First-principles data

interstitial N at the coincidence interface of tetragonal MoSi2(110) with TiN(001) (one solute atom per 1.06 nm², matched at 6:12 surface cells, rotated by 1.7°, TiN strained by 2.7% and -3.8%) was studied in DFT (PBEsol) (remark: not checked against measurements; an idealized interface, with no sites tried inside the TiN), where its segregation energy from an interstitial site in bulk MoSi2 (negative if bound) (most stable site) equals -3.41 eV.